Calculated properties

interstitial oxygen near the interface between amorphous Al2O3 and the underlying amorphous In3GaZn2O8, 6.2 Å into the amorphous In3GaZn2O8 from interface 2, bonded to 1 In + 2 O at charge +2, bonded to 2 In + 1 Zn at charge -2 by TASK (remark: one site in one model; shallow levels aren't counted; the defect moves or rebonds away from this site; its depth differs with its charge) => equilibrium charge state for EF = E_VBM of a-In3GaZn2O8 1 e, stable charge state with the Fermi level at the conduction band minimum of a-In3GaZn2O8 -2 e
interstitial oxygen near the interface between amorphous HfO2 and the underlying amorphous In3GaZn2O8, 4.3 Å into the amorphous In3GaZn2O8 from interface 2, bonded to 1 In + 2 O at charge +2, bonded to 3 In + 1 Zn at charge -2 by TASK (remark: one site in one model; shallow levels aren't counted; includes a wider rearrangement of the stack) => equilibrium charge state for EF = E_VBM of a-In3GaZn2O8 0.00 e, stable charge state with the Fermi level at the conduction band minimum of a-In3GaZn2O8 -2 e